[r²SCAN] tetragonal calcium copper iron nitride (Ca₃Cu₂FeN₄) [P4̄m2]: density = 4.26 g/cm³, energy above competing phases = 71 meV/atom, cohesive energy = 4.37 eV/atom, states at Fermi level = 0.50 per eV per atom
[r²SCAN] orthorhombic cesium copper oxide (CsCuO) [Pnma]: density = 4.62 g/cm³, energy above competing phases = -60 meV/atom, cohesive energy = 3.55 eV/atom
[r²SCAN] rhombohedral Rb₆(TeO₃)TeF₂ [R3m]: density = 3.93 g/cm³, energy above competing phases = 29 meV/atom, cohesive energy = 3.38 eV/atom
[r2SCAN+rVV10] monoclinic bismuth bromide (BiBr₃) [C2/m]: density = 5.28 g/cm³, energy above competing phases = -320 meV/atom, cohesive energy = 2.56 eV/atom; vs observed: BiBr3 (P21/c): density = 5.6 g/cm³ (printed as specific gravity), cohesive energy = 1.96 eV per atom (heats of formation)
[r²SCAN] Y2TiGeO7 [Cm]: density = 4.30 g/cm³, cohesive energy = 6.56 eV/atom
[r²SCAN] cubic Dy-Pd-Ga compound DyPd₂Ga [Fm3̄m]: density = 10.44 g/cm³, energy above competing phases = 103 meV/atom, states at Fermi level = 0.48 per eV per atom
[r²SCAN] trigonal Li-Ru-Rh compound LiRu₂Rh [P3m1]: density = 9.57 g/cm³, cohesive energy = 4.91 eV/atom, states at Fermi level = 0.74 per eV per atom
[r²SCAN] orthorhombic strontium lead fluoride (SrPbF₅) [Cmcm]: density = 6.46 g/cm³, cohesive energy = 4.44 eV/atom
[r²SCAN] monoclinic Ni₃Si₇P₁₀ [C2]: density = 3.28 g/cm³, energy above competing phases = 25 meV/atom, cohesive energy = 4.31 eV/atom, states at Fermi level = 0.09 per eV per atom
[r²SCAN] tetragonal thallium copper titanium sulfide (Tl₂Cu₂TiS₄) [P4₂/mcm]: density = 5.92 g/cm³, energy above competing phases = -45 meV/atom, cohesive energy = 4.00 eV/atom
[r2SCAN+rVV10] rhombohedral potassium silver arsenide (KAg₄As₂) [R3̄m]: density = 6.76 g/cm³, energy above competing phases = 69 meV/atom, cohesive energy = 2.94 eV/atom, states at Fermi level = 0.26 per eV per atom
[r²SCAN] monoclinic barium copper oxide (BaCu₂O₂) [C2/m]: density = 5.50 g/cm³, energy above competing phases = 40 meV/atom, cohesive energy = 4.56 eV/atom